Computed values

| Formula | Symmetry | Case | Method | Remark | Result | expt. |
|---|---|---|---|---|---|---|
| Mo2S3Se | P-6m2 | Re substitutional on Mo (site 1 of 3), 1 out of 12 | PBE+D3(BJ) | doubtful | net spin magnetisation per cell 0.419 μ_B; largest local spin magnetic moment μ_spin 0.073 μ_B | - |
| Ta2W2C3N | Fmm2 | - | DFT-PBE | - | average volume per atom 10.9 Å³ per atom | - |
| TiSb2 | - | (101) film, about 11 Å thick, with Sn for the outermost Sb | DFT (LDA) | - | work function Φ 4.29 eV | - |
| Pt4Te5S3 | - | ultrathin sheet | rSCAN | doubtful | electron affinity 4.26 eV | - |
| VZrCN | P3m1 | P substituting for N, 11.1% P | DFT-PBE | - | cell parameter a 3.044 Å; c lattice constant 5.605 Å; average distance from the impurity site to the 7 nearest atoms 2.399 Å; volume change per atom 3.002 % | - |
| RhCo | P63/mmc | - | DFT-PBEsol | - | second-order elastic constant C12 159.7 GPa; second-order elastic constant C13 115.4 GPa; second-order elastic constant C33 417.2 GPa; second-order elastic constant C44 87.54 GPa; largest local spin magnetic moment μ_spin 1.756 μ_B; ν (Hill average) 0.281 | - |
| In6Te3SeS2 | - | sheet | PBE0@PBE | doubtful | E_vac − E_VBM 6.35 eV | - |
| Si7C | - | ultrathin sheet | GFN1-xTB (tight binding) | doubtful: the cell and its end members may not have kept one structure | mixing energy relative to isostructural C and Si sheets 124.2 meV per atom | - |
| hexagonal diamond Si (11-20) surface | - | slab thickness 15.3 Å, H-passivated | DFT-PBE | - | E_vac − E_VBM 4.53 eV | - |
| MgZn4O5 | Cm | - | DFT-r2SCAN | - | cell parameter a 10.69 Å; unit-cell edge length b 3.231 Å; c lattice constant 7.893 Å | - |
| ScNbS2Se2 | Pm | - | DFT-r2SCAN | - | density of states N(E) averaged over approximately E_F ± 0.4 eV 0.177 states/eV per atom | - |
| CoCu2Al3 | P4/mmm | neutral Cu vacancy, 24-atom cell | DFT-PBEsol | - | density of states N(E) averaged over approximately E_F ± 0.4 eV 0.333 states/eV per atom; spin polarization near the Fermi level -1.14 %; net spin magnetisation per cell 1.955 μ_B; largest local spin magnetic moment μ_spin 0.568 μ_B | - |
| InGaAlAs3 | P3m1 | (11-20) surface, 8.2 Å film | HSE06@PBE | - | E_vac − E_VBM 5.47 eV | - |
| TiNbGe4 | Amm2 | - | DFT-PBEsol | - | density of states N(E) averaged over approximately E_F ± 0.4 eV 0.512 states/eV per atom | - |
| SrF2 | - | (111) slab, ≈10 Å thick, F → Cl substitution at the outermost F sites | DFT-HSE06 | - | calculated E_gap 6.92 eV | - |
| 3C-SiC (110) surface | F-43m | slab thickness 13.9 Å, H-passivated | DFT-PBE | - | calculated direct band gap 1.764 eV | bulk SiC (cubic, F-43m): smallest direct gap = 6.0 eV (300 K) |